{"compound": "monoclinic Pt6Si5", "space_group": "#11", "method": "RPBE", "remark": "on (100)", "RPBE electric double-layer capacitance [μF/cm²]": 14.7, "zero-charge potential calculated with the RPBE functional [V]": -0.18}